Computed values

formula  symmetry  theory  calculated band gap [eV]
ordered Ga0.5Al0.5P0.25As0.75  Amm2, No. 38  B1WC  1.92